Computed values

Calculations on Si on Ga's site next to a vacancy of In in InGaZnO4 (space group P2/m) (with its cations ordered, on the In site with 6 O neighbours at a mean 2.19 Å, net spin 2 μB at charge +2 and 1 μB at charge +1) with DD-r2SCAN + one-dimensional multiphonon theory with HSE06 coupling (remark: the same atoms are lower as another defect; such values missed their lab check badly, and real capture can be far faster) yield a direct multiphonon capture cross-section at 300 K (hole capture at charge +1) of 2.1e-18 cm².

With DD-r2SCAN + one-dimensional multiphonon theory with HSE06 coupling, we obtain for Ga_Si–Fe_i in elemental silicon (N↑ − N↓ equivalent to 4 μB at q = +1 and 3 μB at q = 0) (remark: the carrier changes its orbital on the way; from an extrapolated curve; other routes probably dominate; such values missed their lab check badly, and real capture can be far faster) a direct multiphonon capture cross-section at 300 K (hole capture at charge 0) of 4.1e-17 cm².